Simulation summary

Formula  Space group  Case  Method  Remark  Result
LiCaSn  P-6m2  r2SCAN structure  r²SCAN + spin-orbit coupling  -  resistivity–mean free path product for transport along a, constant-λ approximation 32.0 ×10⁻¹⁶ Ω m²; ρλ along the c axis at constant λ 53.4 ×10⁻¹⁶ Ω m²; resistivity × mean free path (constant MFP, based on direction-averaged conductivity) 36.9 ×10⁻¹⁶ Ω m²
SrHfO3 perovskite  -  (001) film at -2% biaxial strain, space group P21/m  DFT (LDA)  not checked against measurements  total-energy difference (strained minus stress-free cell) 56.6 meV per formula unit; average in-plane stress σ_avg (> 0 for tension) -7.0 GPa
amorphous mixed oxide of indium, gallium and zinc in the atomic proportions 2:2:1  -  In atom (bonded to 6 O; 2.49 Å from the defect) at interstitial H (charge +1; as a hydroxyl; nearest metals Ga at 2.4 Å, In at 2.5 Å, Zn at 2.8 Å, Ga at 2.9 Å and In at 3.4 Å)  LAK on r²SCAN geometries  such values missed their lab check, which had only other elements; a learned potential made the glass  ¹¹⁵In quadrupolar coupling constant C_Q 296 MHz
β-silicon nitride  -  Ga-for-Si substitution, charge -1, no free-carrier scattering, 1e20 defects/cm³, averaged over directions  r²SCAN + T-matrix and Boltzmann transport  this method missed its lab check on dopants that give free carriers; the defect's scattering is probably a little low; this method makes the pure crystal's conductivity far too high  κ_L (300 K, boundary MFP 20 nm) 17.8 W/(m·K); κ_L (300 K, boundary MFP 100 nm) 33.7 W/(m·K); κ_L (300 K, boundary MFP 1000 nm) 58.6 W/(m·K)